We ran vdW-DF3-opt1 on InTi₄GeN₂ [P6̄m2] and found that its average DOS within approximately ±0.2 eV of the Fermi level is 0.552 states/eV per atom. When Al₃Ir₂Ca₂(100) surface [C2/m] (9.4 Å thick film) is calculated with DFT (PBEsol), the average DOS within approximately ±0.2 eV of the Fermi level is 0.555 states/eV per atom.